Simulation summary

Q: What does DFT-PBEsol give for ordered Na$_{0.5}$Li$_{1.5}$SrTe$_{2}$ (Cm)?
A: The transverse sound velocity v$_{t}$ of the polycrystalline aggregate is 2.026 km/s and the Debye temperature Θ$_{D}$ from the average sound velocity is 217.4 K.

Task: estimate the DFT-PBEsol result for Hg$_{3}$PbS$_{2}$Te$_{2}$ (Amm2).
Answer: transverse sound velocity v$_{t}$ of the polycrystalline aggregate 1.301 km/s and Debye temperature Θ$_{D}$ from the average sound velocity 140.2 K

Task: estimate the MACE-MPA-0 (machine-learned potential) result for CuCoTa$_{10}$ (C2/m).
Answer: transverse sound velocity v$_{t}$ of the polycrystalline aggregate 1.789 km/s and Debye temperature Θ$_{D}$ from the average sound velocity 233.7 K

Q: What does DFT-PBEsol give for CdHgZn4S4Se2 (Cm)?
A: The transverse sound velocity v$_{t}$ of the polycrystalline aggregate is 2.182 km/s and the Debye temperature Θ$_{D}$ from the average sound velocity is 260.2 K.

Q: What does DFT-r2SCAN give for SnPb3O6 (R3)?
A: The transverse sound velocity v$_{t}$ of the polycrystalline aggregate is 1.405 km/s and the Debye temperature Θ$_{D}$ from the average sound velocity is 175.0 K.

Task: estimate the MACE-MPA-0 (machine-learned potential) result for Cd3ZnTeS3 (Pmm2).
Answer: transverse sound velocity v$_{t}$ of the polycrystalline aggregate 1.829 km/s and Debye temperature Θ$_{D}$ from the average sound velocity 204.1 K

Q: What does DFT-PBEsol give for Al$_{4}$Co$_{2}$Fe (I4/mmm)?
A: The transverse sound velocity v$_{t}$ of the polycrystalline aggregate is 4.434 km/s and the Debye temperature Θ$_{D}$ from the average sound velocity is 626.9 K.

Task: estimate the PET-OMAD-S (machine-learned potential) result for Hg$_{3}$Zn$_{2}$MgS$_{5}$Se (Cm).
Answer: transverse sound velocity v$_{t}$ of the polycrystalline aggregate 1.789 km/s and Debye temperature Θ$_{D}$ from the average sound velocity 210.3 K

Q: What does DFT-PBEsol give for CoFeEuP$_{2}$ (I$\bar{4}$m2)?
A: The transverse sound velocity v$_{t}$ of the polycrystalline aggregate is 3.123 km/s and the Debye temperature Θ$_{D}$ from the average sound velocity is 420.8 K.

Task: estimate the DFT-PBEsol result for Li$_{2}$ThSr$_{2}$Te$_{5}$ (C2/m).
Answer: transverse sound velocity v$_{t}$ of the polycrystalline aggregate 1.707 km/s and Debye temperature Θ$_{D}$ from the average sound velocity 180.2 K

Task: estimate the SevenNet-l3i5 (machine-learned potential) result for V3Re2WP6 (P-31m).
Answer: transverse sound velocity v$_{t}$ of the polycrystalline aggregate 2.995 km/s and Debye temperature Θ$_{D}$ from the average sound velocity 420.4 K

Q: What does DFT-PBEsol give for scandium vanadate (P2/c)?
A: The transverse sound velocity v$_{t}$ of the polycrystalline aggregate is 3.721 km/s and the Debye temperature Θ$_{D}$ from the average sound velocity is 575.7 K.